First-principles data

## Co(CH₂CCH₂)(CO)₃ on Co(0001)
RPBE//rev-vdW-DF2 results
remark: the same calculation in rev-vdW-DF2 missed its lab check
formation energy ΔEf with respect to solid cobalt and gaseous CH₄, H₂O and H₂: 10.18 eV

## Mo(CH3NCH2)(N(CH3)2) adsorbed on Mo(321)
RPBE//rev-vdW-DF2 results
remark: the same calculation in rev-vdW-DF2 missed its lab check
formation energy ΔEf with respect to solid molybdenum and gaseous CH₄, NH₃ and H₂: 3.62 eV